Calculated properties

r²SCAN+rVV10 predicts that BaIn2As2 [#10] has a mean on-site force constant Φ_ii of Ba of 66 N/m, a mean on-site force constant Φ_ii of In of 106 N/m and a mean on-site force constant Φ_ii of As of 109 N/m.

r²SCAN+U gives Ca2Mo3O8 [#2] a mean on-site force constant Φ_ii of Ca of 123 N/m, a mean on-site force constant Φ_ii of Mo of 422 N/m and a mean on-site force constant Φ_ii of O of 199 N/m.